DFT results

formula & system & functional & remark & base-10 logarithm of the TiN(100)-to-Si$_{3}$N$_{4}$ uptake rate ratio at 150 °C & base-10 logarithm of the TiN(100)-to-Si$_{3}$N$_{4}$ uptake rate ratio at 250 °C & base-10 logarithm of the TiN(100)-to-Si$_{3}$N$_{4}$ uptake rate ratio at 350 °C \\
\hline
TiN(100) (bare) vs. a-Si$_{3}$N$_{4}$ (NH$_{2}$: 4.3 nm⁻², NH: 4.3 nm⁻²) & initial uptake of bis(ethylcyclopentadienyl)ruthenium after the inhibitor hexamethyldisilazane (100 Pa; a layer with a one-molecule gap in each cell wherever it stays), at 10 Pa precursor & transition-state theory on optB88-vdW//r2SCAN+rVV10 (no better than guessing on published processes) & r2SCAN+rVV10 missed its lab check on sticking probabilities; first steps on ideal surfaces, not a film's selectivity; one patch of a glass that a learned potential made; the slab has a lower form; this approach missed its lab check on selectivity; uptake on Si3N4 is rough; uptake on TiN(100) is rough & 20.2 & 16.8 & 14.2 \\